When YRu2P2 (space group Fmmm) is calculated with PBEsol+DMFT, the largest lasting moment of a d shell in the paramagnet is 0.017 μB, the largest instantaneous moment of a d shell is 1.440 μB and the mass enhancement of the quasiparticles is 1.071.